Relaxed structures from a DFT study of Al(EtCp)I adsorbed on Al-terminated NiAl(100)

They can include metastable forms and reference structures, such as a clean host or a free molecule. Learned potentials proposed many of the starting structures, and made any amorphous part.

A slab (Al49C7H9INi36), relaxed in rev-vdW-DF2 with the first 48 atoms held:
102
Lattice="10.3862 0 0 -3.9947 9.5872 0 0 0 27.5" pbc="T T F"
Al 1.997 0.4 6
Al 5.992 1.198 6
Al -0.399 1.997 6
Al 3.595 2.796 6
Al 7.59 3.595 6
Al 1.198 4.394 6
Al 5.193 5.193 6
Al -1.198 5.992 6
Al 2.796 6.791 6
Al 6.791 7.59 6
Al 0.399 8.389 6
Al 4.394 9.188 6
Ni 0 0 7.44
Ni 3.995 0.799 7.44
Ni 7.989 1.598 7.44
Ni 1.598 2.397 7.44
Ni 5.593 3.196 7.44
Ni -0.799 3.995 7.44
Ni 3.196 4.794 7.44
Ni 7.19 5.593 7.44
Ni 0.799 6.392 7.44
Ni 4.794 7.19 7.44
Ni -1.598 7.989 7.44
Ni 2.397 8.788 7.44
Al 1.997 0.4 8.881
Al 5.992 1.198 8.881
Al -0.399 1.997 8.881
Al 3.595 2.796 8.881
Al 7.59 3.595 8.881
Al 1.198 4.394 8.881
Al 5.193 5.193 8.881
Al -1.198 5.992 8.881
Al 2.796 6.791 8.881
Al 6.791 7.59 8.881
Al 0.399 8.389 8.881
Al 4.394 9.188 8.881
Ni 0 0 10.321
Ni 3.995 0.799 10.321
Ni 7.989 1.598 10.321
Ni 1.598 2.397 10.321
Ni 5.593 3.196 10.321
Ni -0.799 3.995 10.321
Ni 3.196 4.794 10.321
Ni 7.19 5.593 10.321
Ni 0.799 6.392 10.321
Ni 4.794 7.19 10.321
Ni -1.598 7.989 10.321
Ni 2.397 8.788 10.321
Al 2.78 6.774 11.736
Al 0.393 8.393 11.74
Al 4.41 9.214 11.738
Al 1.994 0.402 11.769
Al 5.995 1.216 11.756
Al -0.379 1.988 11.784
Al 3.596 2.793 11.803
Al 7.583 3.592 11.761
Al 1.21 4.374 11.77
Al 5.192 5.19 11.759
Al -1.208 5.99 11.754
Al 6.787 7.593 11.758
Ni -0.801 3.991 13.124
Ni 4.746 7.216 13.134
Ni 2.417 8.792 13.134
Ni 3.999 0.792 13.245
Ni 8.011 1.64 13.244
Ni 3.182 4.779 13.247
Ni 7.209 5.559 13.24
Ni 0.768 6.37 13.191
Ni -1.597 7.958 13.232
Ni 0.001 0.019 13.302
Ni 5.628 3.22 13.273
Ni 1.609 2.393 13.351
Al 6.735 7.558 14.549
Al 0.457 8.367 14.534
Al 4.369 9.182 14.546
Al 2.021 0.324 14.597
Al 6.011 1.169 14.564
Al 5.176 5.262 14.578
Al 2.787 6.813 14.55
Al -0.42 2.028 14.727
Al 3.703 2.828 14.724
Al 7.599 3.605 14.733
Al 1.173 4.457 14.656
Al -1.212 6.006 14.69
C 8.579 3.775 16.519
C -0.951 5.081 16.483
C 0.526 4.601 16.599
Al 2.17 2.429 16.713
C -0.8 2.583 16.687
H 8.024 1.138 17.024
H 1.158 5.335 17.13
C 0.457 3.239 17.308
H -1.212 5.738 17.332
H 9.637 0.516 17.382
H 7.871 3.811 17.367
I -1.683 9.356 17.364
C 8.995 1.411 17.485
H 0.344 3.361 18.403
C 8.76 1.664 18.98
H 8.184 2.585 19.155
H 8.199 0.829 19.424
H -0.676 1.751 19.528

A slab (Al49C7H9INi36), relaxed in rev-vdW-DF2 with the first 48 atoms held:
102
Lattice="10.3862 0 0 -3.9947 9.5872 0 0 0 27.5" pbc="T T F"
Al 1.997 0.4 6
Al 5.992 1.198 6
Al -0.399 1.997 6
Al 3.595 2.796 6
Al 7.59 3.595 6
Al 1.198 4.394 6
Al 5.193 5.193 6
Al -1.198 5.992 6
Al 2.796 6.791 6
Al 6.791 7.59 6
Al 0.399 8.389 6
Al 4.394 9.188 6
Ni 0 0 7.44
Ni 3.995 0.799 7.44
Ni 7.989 1.598 7.44
Ni 1.598 2.397 7.44
Ni 5.593 3.196 7.44
Ni -0.799 3.995 7.44
Ni 3.196 4.794 7.44
Ni 7.19 5.593 7.44
Ni 0.799 6.392 7.44
Ni 4.794 7.19 7.44
Ni -1.598 7.989 7.44
Ni 2.397 8.788 7.44
Al 1.997 0.4 8.881
Al 5.992 1.198 8.881
Al -0.399 1.997 8.881
Al 3.595 2.796 8.881
Al 7.59 3.595 8.881
Al 1.198 4.394 8.881
Al 5.193 5.193 8.881
Al -1.198 5.992 8.881
Al 2.796 6.791 8.881
Al 6.791 7.59 8.881
Al 0.399 8.389 8.881
Al 4.394 9.188 8.881
Ni 0 0 10.321
Ni 3.995 0.799 10.321
Ni 7.989 1.598 10.321
Ni 1.598 2.397 10.321
Ni 5.593 3.196 10.321
Ni -0.799 3.995 10.321
Ni 3.196 4.794 10.321
Ni 7.19 5.593 10.321
Ni 0.799 6.392 10.321
Ni 4.794 7.19 10.321
Ni -1.598 7.989 10.321
Ni 2.397 8.788 10.321
Al 7.628 3.58 11.744
Al 5.159 5.178 11.749
Al 1.989 0.462 11.768
Al 5.988 1.163 11.751
Al -0.377 2.016 11.8
Al 3.569 2.806 11.787
Al 1.196 4.375 11.791
Al -1.191 6.004 11.774
Al 2.8 6.782 11.765
Al 6.772 7.595 11.757
Al 0.407 8.392 11.782
Al 4.416 9.175 11.767
Ni 5.636 3.137 13.127
Ni 7.153 5.541 13.118
Ni -1.631 8.089 13.147
Ni 7.988 1.578 13.179
Ni 0.83 6.362 13.19
Ni 2.448 8.746 13.247
Ni 0.045 0.019 13.276
Ni 3.973 0.822 13.267
Ni -0.754 4.038 13.325
Ni 3.13 4.823 13.284
Ni 4.763 7.134 13.274
Ni 1.581 2.502 13.454
Al 6.003 1.177 14.586
Al -0.463 1.998 14.644
Al 3.675 2.84 14.614
Al 7.58 3.574 14.575
Al 5.233 5.111 14.557
Al -1.325 6.041 14.568
Al 6.792 7.529 14.561
Al 0.434 8.395 14.606
Al 4.437 9.198 14.591
Al 2.012 0.419 14.675
Al 2.806 6.832 14.738
Al 1.125 4.52 14.908
H 3.77 5.609 16.681
C 2.799 6.158 16.678
Al -0.518 7.209 16.683
C 1.581 5.202 16.832
H 3.973 8.677 17.085
H 1.895 4.278 17.362
I -2.017 9.45 17.441
C 0.656 5.981 17.812
C 2.715 7.129 17.792
C 3.8 8.118 18.043
H 4.756 7.582 18.2
H 0.041 5.353 18.471
C 1.53 6.988 18.453
H 6.647 0.131 18.969
C 3.557 9.122 19.163
H 8.4 0.228 19.254
H 1.208 7.604 19.296
H 3.429 8.617 20.131

A slab (Al49C7H9INi36), relaxed in rev-vdW-DF2 with the first 48 atoms held:
102
Lattice="10.3862 0 0 -3.9947 9.5872 0 0 0 27.5" pbc="T T F"
Al 1.997 0.4 6
Al 5.992 1.198 6
Al -0.399 1.997 6
Al 3.595 2.796 6
Al 7.59 3.595 6
Al 1.198 4.394 6
Al 5.193 5.193 6
Al -1.198 5.992 6
Al 2.796 6.791 6
Al 6.791 7.59 6
Al 0.399 8.389 6
Al 4.394 9.188 6
Ni 0 0 7.44
Ni 3.995 0.799 7.44
Ni 7.989 1.598 7.44
Ni 1.598 2.397 7.44
Ni 5.593 3.196 7.44
Ni -0.799 3.995 7.44
Ni 3.196 4.794 7.44
Ni 7.19 5.593 7.44
Ni 0.799 6.392 7.44
Ni 4.794 7.19 7.44
Ni -1.598 7.989 7.44
Ni 2.397 8.788 7.44
Al 1.997 0.4 8.881
Al 5.992 1.198 8.881
Al -0.399 1.997 8.881
Al 3.595 2.796 8.881
Al 7.59 3.595 8.881
Al 1.198 4.394 8.881
Al 5.193 5.193 8.881
Al -1.198 5.992 8.881
Al 2.796 6.791 8.881
Al 6.791 7.59 8.881
Al 0.399 8.389 8.881
Al 4.394 9.188 8.881
Ni 0 0 10.321
Ni 3.995 0.799 10.321
Ni 7.989 1.598 10.321
Ni 1.598 2.397 10.321
Ni 5.593 3.196 10.321
Ni -0.799 3.995 10.321
Ni 3.196 4.794 10.321
Ni 7.19 5.593 10.321
Ni 0.799 6.392 10.321
Ni 4.794 7.19 10.321
Ni -1.598 7.989 10.321
Ni 2.397 8.788 10.321
Al 1.193 4.395 11.744
Al 2.018 0.401 11.757
Al 5.99 1.179 11.787
Al -0.384 1.995 11.762
Al 3.594 2.787 11.771
Al 7.559 3.585 11.752
Al 5.2 5.183 11.754
Al -1.211 6.009 11.769
Al 2.788 6.794 11.752
Al 6.784 7.599 11.772
Al 0.405 8.424 11.777
Al 4.412 9.168 11.775
Ni -0.851 3.977 13.133
Ni 8.014 1.562 13.189
Ni 3.213 4.781 13.165
Ni 7.159 5.587 13.244
Ni 0.787 6.458 13.207
Ni 4.748 7.118 13.243
Ni 0.067 0.068 13.259
Ni 3.987 0.872 13.323
Ni 1.623 2.372 13.262
Ni 5.551 3.192 13.258
Ni -1.603 8.014 13.26
Ni 2.46 8.73 13.309
Al 1.127 4.442 14.462
Al 2.022 0.391 14.646
Al 6.043 1.194 14.613
Al 7.589 3.571 14.577
Al -1.214 5.972 14.613
Al 6.763 7.602 14.567
Al 0.417 8.414 14.594
Al 4.465 9.153 14.601
Al -0.486 2.037 14.686
Al 5.229 5.184 14.676
Al 2.772 6.678 14.664
Al 3.579 2.889 14.759
Al 1.048 2.771 16.601
C 4.529 4.975 16.56
C 3.79 3.599 16.71
C 3.442 5.986 16.859
H 3.684 7.04 17.047
H 4.415 2.86 17.235
H 5.345 5.089 17.302
I 2.098 0.292 17.404
H 0.338 5.981 17.407
C 2.5 3.925 17.515
C 2.361 5.386 17.492
H 1.607 8.152 17.538
C 1.197 6.083 18.11
C 1.41 7.557 18.445
H 2.474 3.558 18.561
H 0.515 7.98 18.921
H 0.89 5.516 19.007
H 2.261 7.692 19.13

A slab (Al49C7H9INi36), relaxed in rev-vdW-DF2 with the first 48 atoms held:
102
Lattice="10.3862 0 0 -3.9947 9.5872 0 0 0 27.5" pbc="T T F"
Al 1.997 0.4 6
Al 5.992 1.198 6
Al -0.399 1.997 6
Al 3.595 2.796 6
Al 7.59 3.595 6
Al 1.198 4.394 6
Al 5.193 5.193 6
Al -1.198 5.992 6
Al 2.796 6.791 6
Al 6.791 7.59 6
Al 0.399 8.389 6
Al 4.394 9.188 6
Ni 0 0 7.44
Ni 3.995 0.799 7.44
Ni 7.989 1.598 7.44
Ni 1.598 2.397 7.44
Ni 5.593 3.196 7.44
Ni -0.799 3.995 7.44
Ni 3.196 4.794 7.44
Ni 7.19 5.593 7.44
Ni 0.799 6.392 7.44
Ni 4.794 7.19 7.44
Ni -1.598 7.989 7.44
Ni 2.397 8.788 7.44
Al 1.997 0.4 8.881
Al 5.992 1.198 8.881
Al -0.399 1.997 8.881
Al 3.595 2.796 8.881
Al 7.59 3.595 8.881
Al 1.198 4.394 8.881
Al 5.193 5.193 8.881
Al -1.198 5.992 8.881
Al 2.796 6.791 8.881
Al 6.791 7.59 8.881
Al 0.399 8.389 8.881
Al 4.394 9.188 8.881
Ni 0 0 10.321
Ni 3.995 0.799 10.321
Ni 7.989 1.598 10.321
Ni 1.598 2.397 10.321
Ni 5.593 3.196 10.321
Ni -0.799 3.995 10.321
Ni 3.196 4.794 10.321
Ni 7.19 5.593 10.321
Ni 0.799 6.392 10.321
Ni 4.794 7.19 10.321
Ni -1.598 7.989 10.321
Ni 2.397 8.788 10.321
Al 2.012 0.406 11.734
Al 5.182 5.179 11.75
Al 5.997 1.193 11.755
Al -0.404 2.015 11.756
Al 3.591 2.812 11.784
Al 7.584 3.597 11.765
Al 1.161 4.413 11.786
Al -1.199 5.998 11.787
Al 2.788 6.788 11.778
Al 6.815 7.564 11.755
Al 0.417 8.38 11.782
Al 4.393 9.183 11.755
Ni 4.014 0.797 13.158
Ni 7.963 1.621 13.222
Ni 1.618 2.392 13.227
Ni 5.597 3.15 13.217
Ni 4.824 7.15 13.197
Ni -3.946 9.566 13.163
Ni -0.905 4.009 13.305
Ni 3.118 4.794 13.275
Ni 7.165 5.522 13.287
Ni 0.802 6.44 13.31
Ni -1.535 8.059 13.262
Ni 2.385 8.826 13.26
Al -0.409 1.969 14.531
Al 5.129 5.152 14.538
Al 6.812 7.568 14.544
Al 4.46 9.174 14.536
Al 1.975 0.426 14.594
Al 1.132 4.37 14.612
Al -1.214 6.049 14.606
Al 2.826 6.838 14.614
Al 6.049 1.204 14.694
Al 3.597 2.791 14.714
Al 7.537 3.586 14.771
Al 0.418 8.438 14.801
Al 4.053 0.899 16.578
C 6.53 1.534 16.713
C 7.201 2.941 16.704
H 7.256 0.717 16.875
H 6.346 5.808 16.957
H 8.235 2.888 17.114
I 1.28 0.358 17.273
H -1.666 5.254 17.527
C 6.327 3.758 17.609
C 5.459 1.565 17.833
C 6.559 5.213 17.875
C 5.386 2.991 18.216
C 7.994 5.533 18.31
H -2.271 6.608 18.505
H 5.842 5.568 18.634
H 5.628 0.874 18.675
H 4.67 3.376 18.947
H 8.261 4.978 19.222

A slab (Al49C7H9INi36), relaxed in rev-vdW-DF2 with the first 48 atoms held:
102
Lattice="10.3862 0 0 -3.9947 9.5872 0 0 0 27.5" pbc="T T F"
Al 1.997 0.4 6
Al 5.992 1.198 6
Al -0.399 1.997 6
Al 3.595 2.796 6
Al 7.59 3.595 6
Al 1.198 4.394 6
Al 5.193 5.193 6
Al -1.198 5.992 6
Al 2.796 6.791 6
Al 6.791 7.59 6
Al 0.399 8.389 6
Al 4.394 9.188 6
Ni 0 0 7.44
Ni 3.995 0.799 7.44
Ni 7.989 1.598 7.44
Ni 1.598 2.397 7.44
Ni 5.593 3.196 7.44
Ni -0.799 3.995 7.44
Ni 3.196 4.794 7.44
Ni 7.19 5.593 7.44
Ni 0.799 6.392 7.44
Ni 4.794 7.19 7.44
Ni -1.598 7.989 7.44
Ni 2.397 8.788 7.44
Al 1.997 0.4 8.881
Al 5.992 1.198 8.881
Al -0.399 1.997 8.881
Al 3.595 2.796 8.881
Al 7.59 3.595 8.881
Al 1.198 4.394 8.881
Al 5.193 5.193 8.881
Al -1.198 5.992 8.881
Al 2.796 6.791 8.881
Al 6.791 7.59 8.881
Al 0.399 8.389 8.881
Al 4.394 9.188 8.881
Ni 0 0 10.321
Ni 3.995 0.799 10.321
Ni 7.989 1.598 10.321
Ni 1.598 2.397 10.321
Ni 5.593 3.196 10.321
Ni -0.799 3.995 10.321
Ni 3.196 4.794 10.321
Ni 7.19 5.593 10.321
Ni 0.799 6.392 10.321
Ni 4.794 7.19 10.321
Ni -1.598 7.989 10.321
Ni 2.397 8.788 10.321
Al 5.181 5.183 11.747
Al 6.8 7.604 11.742
Al 1.996 0.39 11.759
Al 6.004 1.199 11.79
Al -0.411 2.003 11.775
Al 3.603 2.799 11.756
Al 7.595 3.594 11.777
Al 1.187 4.403 11.775
Al -1.194 5.991 11.781
Al 2.788 6.779 11.759
Al 0.4 8.376 11.793
Al 4.399 9.201 11.755
Ni 1.602 2.394 13.123
Ni 0.019 0.035 13.235
Ni 3.969 0.813 13.179
Ni 5.581 3.185 13.239
Ni 3.167 4.76 13.23
Ni 7.153 5.614 13.184
Ni 4.802 7.189 13.172
Ni 2.407 8.774 13.188
Ni 8.015 1.617 13.296
Ni -0.766 3.97 13.292
Ni 0.801 6.359 13.302
Ni -1.585 8.01 13.263
Al 6.774 7.601 14.536
Al 7.568 3.633 14.6
Al 5.17 5.205 14.565
Al -1.237 5.99 14.594
Al 2.829 6.792 14.581
Al 4.391 9.166 14.56
Al 2.011 0.406 14.69
Al 6.007 1.18 14.681
Al 3.617 2.785 14.673
Al 0.429 8.38 14.702
Al -0.374 1.981 14.75
Al 1.218 4.372 14.755
C 0.641 2.081 16.528
C 1.508 3.377 16.522
C 2.984 2.878 16.6
C 1.64 0.883 16.659
Al 4.584 0.407 16.858
H 6.542 8.92 16.913
H 3.629 3.588 17.145
C 2.926 1.49 17.257
H -0.069 2.102 17.374
H 1.256 4.014 17.388
H -2.201 8.42 17.351
C -2.916 9.265 17.422
H 2.826 1.599 18.358
I 2.155 9.135 18.689
C -3.256 9.493 18.901
H 0.027 0.733 19.034
H 6.67 8.589 19.327
H 1.638 0.131 19.491
